First-principles data

In$_2$AlPSb$_2$ (I$\bar{4}$m2), Ge at the Al position, 1/5 substitution by DFT-LDA (remark: doubtful) => substitution energy E$_{sub}$ 1.0 eV
KNa$_2$Au$_3$As$_2$ (R$\bar{3}$m), Pb at the Na position, 1/8 substitution by r2SCAN+SOC => substitution energy E$_{sub}$ 1.8 eV